Calculated properties

| formula | symmetry | system | functional | remark | result |
|---|---|---|---|---|---|
| GaIrS | Pmn21 | (011) surface, ending in half a plane of Ga over S, from the bulk band edges | HSE | - | ionization potential 4.9 eV |
| lithium niobium oxide Li7NbO6 | R3 | point defect Li_i | DD-RSH-CAM | further charges may be stable; The perfect crystal gains by a distortion that a defect or a carrier set off in another calculation, so it is probably unstable at 0 K, and these numbers are for the undistorted form | (+/0) level relative to the valence band maximum 5.40 eV; (+/0) level's depth below the conduction band minimum 1.87 eV |
| Sc2SeS2 | Immm | (0 1 0) facet, top layer Sc2SeS2, then Sc2SeS2 | r²SCAN | - | half the trace of the surface stress tensor (tensile positive) 0.8 N/m |
| Ca-Au compound Ca2Au | Pnma | (1 0 0) facet, top layer Ca, then Ca | r²SCAN | - | WF 2.8 eV |
| Sr2LaSbO6 | P21/c | (1 0 -1) facet, top layer O, then O and O | r²SCAN | - | surface energy σ 1.1 J m-2 |
| silver titanium oxide Ag2Ti4O9 | C2/m | point defect V_O, 4i site at (0.48, 0, 0.14), in equilibrium with the host's decomposition products | r²SCAN with HSE06 band edges | - | defect formation energy ΔHD,q (q = +2, EF = EV) 0.16 eV; defect formation energy ΔHD,q (q = +1, EF = EV) 2.02 eV; defect formation energy ΔHD,q (q = 0, EF = EV) 3.37 eV; defect formation energy ΔHD,q (q = -1, EF = EV) 5.96 eV |
| rutile GeO2 | - | point defect N_O | r²SCAN | - | (0/-) level relative to the valence band maximum 1.41 eV |
| monoclinic HfO2 | - | N_O-Ti_Hf associate | PBE0 | - | metastable (2+/+) level relative to the valence band maximum 2.31 eV |
| pseudobrookite-type MgTi2O5 | - | (0 0 1) facet, top layer MgO, then O, from the bulk band edges | r²SCAN | - | conduction band minimum below the vacuum level 2.3 eV |
| BaY4S6 | Cmcm | (001) surface, ending in half a plane of BaS over S | r²SCAN | - | half the trace of the surface stress tensor (tensile positive) -0.1 N/m |
| strontium aluminum sulfide SrAl2S4 | Cccm | (0 1 1) facet, top layer 2 S, then Al | r²SCAN | - | outward relaxation of surface S atoms relative to the slab center 0.06 Å |
| Sc-Rh-Zn compound ScRhZn4 | F-43m | (1 1 1) facet, top layer 3 Zn, then Rh and, on the other side, top layer Sc, then Zn | r²SCAN | - | mean E_surf 1.59 J m-2; mean tensile surface stress averaged over in-plane directions 2.6 N/m |